Calculated properties

According to rev-vdW-DF2, the band of the In-O stretch of O bonded to Hf and In (one mode per cell) at the reacting site after the step Hf-O-H* + InMe3 → Hf-O-InMe2* + CH4 (earlier: HfCl4 binds at O-H and loses Cl as HCl, then H2O replaces the grafted group's Cl with OH, releasing HCl (three times)) on (101) surface of α-cristobalite SiO2 with 4.9 Q³ silanols/nm² (1.6 nm² surface cell) (remark: the product may have lower forms) has a mean length of the stretching bonds of 2.174 Å.